DFT results

[r2SCAN] Sr2PdSn6 in Cmce: magnetic moment per atom = 0.0 μB per atom
[r²SCAN+D4] ZrGeTe4 in Cmc2_1: enthalpy of formation = -0.6 eV/atom